When tetragonal Cu3SbSe4 (space group I-42m, tetragonal) (-2.25% biaxial strain parallel to (110), zero out-of-plane strain) is calculated with r²SCAN, the ⟨d_NN⟩ is 2.389 Å, the min. Sb–1NN distance is 2.572 Å and the maximum first-shell bond length around antimony is 2.585 Å.
When tetragonal FeIr6Al (space group P4/mmm, tetragonal) (120° spiral spin structure) is calculated with LDA (remark: doubtful), the total energy with respect to the ferromagnetically initialised state is -26.83 meV per Fe atom.
When Zr5N4 (space group R-3m) (at 5 GPa) is calculated with GGA-PBEsol, the density of states N(E) averaged over approximately E_F ± 0.2 eV is 0.488 states/eV per atom.
When orthorhombic CsNaMgPb (space group Ama2, orthorhombic) (under uniaxial strain of +1.5% in the [001] direction) is calculated with r²SCAN (remark: doubtful: the average over energy may be far from the value at the Fermi level itself, and can even change the other way), the density of states N(E) averaged over approximately E_F ± 0.2 eV is 0.310 states/eV per atom.
We ran PET-OMat-S (machine-learned potential) on WCu2Zn (space group P4/mmm) and found that its bulk elastic modulus is 154 GPa.
When tetragonal VPd7 (space group I4/mmm, tetragonal) ((110) in-plane biaxial strain of +2%) is calculated with GGA-PBEsol, the calculated bandgap is 0.00 eV.
When trigonal TiSnS2Se2 (space group P-3m1, trigonal) is calculated with r²SCAN+D3(BJ), the hole eff. mass (directional harmonic avg.) is 0.213 m_e.
When Zr3TiC2Sn2 (space group P3m1) is calculated with GGA-PBEsol, the density of states N(E) averaged over approximately E_F ± 0.2 eV is 0.418 states/eV per atom, the modulus of rigidity (Hill average) is 89.54 GPa, the VRH-averaged elastic modulus E is 221.3 GPa, the C11 is 247.4 GPa, the C12 is 61.32 GPa and the C13 is 98.14 GPa.
We ran LDA (VWN) on PdZrF6 (space group R-3) (at 1.5 GPa) and found that its density of states N(E) averaged over approximately E_F ± 0.2 eV is 1.064 states/eV per atom.
When YCu2AlGa (space group I4mm) is calculated with GGA-PBEsol, the V/N is 16.8 Å^3/atom.
We ran GGA-PBEsol on tetragonal Ta2Ni3 (space group P4/nmm, tetragonal) and found that its formation enthalpy is -0.31 eV per atom.
We ran EAM (force field) on tetragonal MgZrNi2 (space group P4_2/mmc, tetragonal) and found that its polycrystalline transverse sound velocity is 2.499 km/s and its Debye temperature from elastic constants is 329.0 K.
When tetragonal AlS (space group I4/mmm, tetragonal) is calculated with TM, the V/N is 17.0 Å^3/atom.
When tetragonal LaFeSi3 (space group I4mm, tetragonal) is calculated with PBEsol+DMFT, the maximum long-time d-shell magnetic moment in the paramagnetic phase is 0.165 μ_B, the largest instantaneous d-electron local moment is 1.653 μ_B and the quasiparticle mass renormalization is 1.204.
We ran GGA-PBEsol on Al2TiO5 (space group Pnnm) (at 5 GPa) and found that its V/N is 11.4 Å^3/atom.
We ran MACE-MPA-0 (machine-learned potential) on trigonal TiMo2CrN4 (space group P3m1, trigonal) and found that its bulk elastic modulus is 350 GPa.
When monoclinic Ir3PtAl4 (space group P2/m, monoclinic) is calculated with rSCAN, the optical reflectivity at a wavelength of 589 nm is 51.19 %, the real part of the complex refractive index at 589 nm is 2.909, the extinction coefficient k at 589 nm is 2.926, the real part of the complex refractive index at 193 nm is 2.186 and the extinction coefficient k at 193 nm is 1.832.
We ran r²SCAN+D3(BJ) on monoclinic C18H8N4O2 (space group C2/m, monoclinic) (at p = 0.5 GPa) (remark: doubtful) and found that its electron effective mass is 1.40 m_e.
When triclinic C14H10Ga2Cl4O4 (space group P-1, triclinic) is calculated with DD-RSH-CAM+SOC, the calculated bandgap is 5.76 eV.
We ran mTASK on C10H4Cl2N2S (space group P-1) (at 6 GPa) (remark: doubtful) and found that its hole eff. mass (directional harmonic avg.) is 1.032 m_e.
When IrNi3Co6Al2 (space group P3m1) (on the lattice of IrNi3Ag6Al2) is calculated with AM05, the density of states N(E) averaged over approximately E_F ± 0.4 eV is 1.425 states/eV per atom, the spin polarization near the Fermi level is -64.15 % and the largest atomic spin magnetic moment is 1.918 μ_B.
We ran GGA-PBEsol on monoclinic V3Te4 (space group C2/m, monoclinic) (shear strain of +3% between the [100] and [010] directions) and found that its ⟨d_NN⟩ is 2.634 Å, its min. Te–1NN distance is 2.597 Å and its maximum first-shell bond length around tellurium is 2.873 Å.
We ran r²SCAN on rhombohedral PtAg (space group R-3m, rhombohedral) ((0001) in-plane biaxial strain of +0.5%) and found that its V/N is 16.1 Å^3/atom.
We ran SevenNet-0 (machine-learned potential) on Ta7Mo (space group P4/mmm) (+2% biaxial strain in the (001) plane) and found that its strain-induced change in total energy is 5.741 meV/atom and its mean in-plane stress (negative in compression) is 2.471 GPa.
We ran SOGGA on Sn6GeSi5 (space group P3m1) and found that its formation enthalpy is 0.14 eV per atom.
We ran PBEsol+DMFT on Ni2AgIn2 (space group P3m1) and found that its maximum long-time d-shell magnetic moment in the paramagnetic phase is 0.073 μ_B, its largest instantaneous d-electron local moment is 0.960 μ_B and its quasiparticle mass renormalization is 1.258.
We ran PET-OMat-S (machine-learned potential) on orthorhombic Ni2MoGe2Si4 (space group C222, orthorhombic) and found that its V/N is 14.2 Å^3/atom.
When cubic AgCu7 (space group Fm-3m, cubic) is calculated with MACE-MPA-0 (machine-learned potential) (remark: without LO-TO splitting), the top zone-centre optical mode is 244 1/cm.
When orthorhombic HfZrCr6N8 (space group Fmmm, orthorhombic) is calculated with GGA-PBEsol (remark: not the ground state), the net magnetization is 0.97 μB per atom.
When tetragonal ZrHfCu (space group P4/mmm, tetragonal) is calculated with r²SCAN, the density of states N(E) averaged over approximately E_F ± 0.2 eV is 0.501 states/eV per atom and the total-energy difference E − E_P4/nmm is 0.50 meV/atom.
We ran PBEsol+SOC on tetragonal NiPd5Cd2 (space group I4/mmm, tetragonal) and found that its density of states N(E) averaged over approximately E_F ± 0.2 eV is 1.027 states/eV per atom, its largest atomic spin magnetic moment is 0.657 μ_B and its largest single-atom μ_orb (magnitude) is 0.109 μ_B.
When monoclinic Ge5S7 (space group C2/m, monoclinic) is calculated with MACE-MPA-0 (machine-learned potential) (remark: without LO-TO splitting), the top zone-centre optical mode is 296 1/cm.